First-principles data

[RPBE//rev-vdW-DF2] splitting of surface-bound MoH into adsorbed molybdenum and hydrogen atoms on Mo(111): activation barrier from the adsorbed reactant = 0.27 eV
[rev-vdW-DF2] reaction Ru(chd)(CO)3* → Ru(cyclo[CH2CHCHCHCHCH])(CO)3* + H* on Ru(0001) precovered with 5.0 O per nm², 1.59 nm² cell, chd: 1,3-cyclohexadiene (remark: this method missed its lab check on clean surfaces' barriers; the barrier may be too high, as the path starts above the reactants' lowest state): activation barrier from the adsorbed reactant = 1.14 eV, energy of the transition state relative to the gas-phase reactant = -1.86 eV